Calculations on the reaction SiH3Cl → SiH3* + Cl* (opening one of the surface's Si-O bonds) on dehydrated amorphous SiO2 with 1.4 free OH groups per nm² and strained, exposed Si atoms (1.45 nm² surface unit cell) with HSE06-D3(BJ)//r²SCAN+rVV10 (remark: not checked against measurements; one patch of a glass that a learned potential made; the slab has a lower form) yield a reaction energy to the adsorbed products, relative to the separated reactants of -1.42 eV. With r²SCAN, we obtain for an O atom (bonded to 2 In, 1 Ga and 1 Zn; 2.76 Å from the defect) at interstitial H (charge -1; as H on metal; nearest metals In at 1.8 Å, Ga at 2.7 Å, Zn at 2.9 Å, Ga at 2.9 Å and In at 2.9 Å) in non-crystalline InGaZnO4 formed by cooling at 3 kelvin per picosecond (remark: not checked against measurements; a learned potential made the glass; usually not the lowest form at this charge; includes a lasting rearrangement of the glass; without the cell's charged background, about 0.2 eV higher per unit of positive charge; with the core hole its sign may differ) an O 1s XPS binding energy shift (initial-state approximation) referenced to the mean of all O sites in the defect-free film of 0.10 eV and an O 1s binding energy shift in the initial-state approximation, relative to the same atom without the defect of -0.12 eV.